First-principles data

When cadmium at the palladium position (CdPd) in cubic Ni7Pd [Fm-3m] (sublattice concentration 1/4) is calculated with r²SCAN (remark: doubtful), the net spin magnetic moment per cell is 21.66 μB.

We ran HSE06 on monoclinic Ag3CuLi4Sr4O8 [Pm] and found that its atomic volume is 15.1 Å³/atom.

We ran HSE06 on the (11-20) surface plane of rhombohedral TlLuPo2 [R-3m] (4.4 Å thin film) and found that its theoretical Eg (direct) is 2.319 eV.

We ran PBEsol on iridium at the antimony position (IrSb) (site 1 of 2) in orthorhombic Ca2Sb2O7 [Imma] (sublattice concentration 1/8) (remark: doubtful: differences from other cells or methods may come from unequal k-meshes, smearings or other settings) and found that its maximum atom-resolved spin moment is 0.906 μB.

When a (110) film of Al3Zr2 (film thickness ~9 Å, {210}-oriented with respect to the parent cubic axes, Ga in place of the outermost Al) is calculated with LDA, the DOS within ~0.2 eV of EF is 0.824 states/eV per atom.

When the (001) surface plane of orthorhombic AlY [Cmcm] (8.8 Å thin film) is calculated with PBEsol, the mean NN distance is 2.890 Å, the film thickness measured between the outermost atomic centers is 6.718 Å and the minimum distance between any two atoms is 2.706 Å.

We ran HSE06 on a neutral native calcium interstitial (Ca_i) in rhombohedral ZrBi2CaO6 [R3] (30-site supercell) and found that its largest displacement of a host atom is 1.359 Å.

When orthorhombic TaTi [Cmmm] is calculated with HSE06, the DOS within ~0.2 eV of EF is 1.096 states/eV per atom.

When tetragonal Ni2YLa2B2N3 [I4/mmm] is calculated with PBEsol, the frequency of the lowest Γ-point optical mode (negative values denote imaginary frequencies) is 105.9 1/cm.

When the (010) surface plane of monoclinic Al2Ga3PAs4 [Cm] (6.0 Å thin film) is calculated with PBEsol, the surface energy per unit area is 0.83 J/m2.

We ran HSE06 on the (100) surface of Cd2OSe [Pnma] (15.0 Å film) and found that its conduction band minimum below the vacuum level is 4.49 eV.

When hexagonal NaRb2As [P63/mmc] is calculated with MACE-MPA-0 (machine-learned potential), the frequency of the lowest Γ-point optical mode (negative values denote imaginary frequencies) is 30.95 1/cm.

When the (010) surface plane of monoclinic Ag4AuPd [C2/m] (4.1 Å thin film) is calculated with LDA, the theoretical electronic band gap is 0.00 eV.

We ran r²SCAN on Ga3B15P17O [P31m] and found that its DOS within ~0.4 eV of EF is 0.061 states/eV per atom.

We ran HSE06 on chromium at the tungsten position (CrW) in hexagonal Al5W [P6322] (sublattice concentration 1/6) and found that its substitution energy E_sub is 1.68 eV.

When a silicon substitutional (SiNi) in hcp Ni [P63/mmc] (sublattice concentration 1/36) is calculated with PBEsol (remark: doubtful), the net spin magnetic moment per cell is 20.12 μB.